formula	space group	theory	zinc 3d density of states at the Fermi energy per eV per zinc atom	gallium 4s density of states at the Fermi energy per eV per gallium atom	gallium 4p density of states at the Fermi energy per eV per gallium atom	aluminum 3p density of states at the Fermi energy per eV per aluminum atom
ZnGa3Al2	P-1, #2	r²SCAN	0.013	0.095	0.29	0.22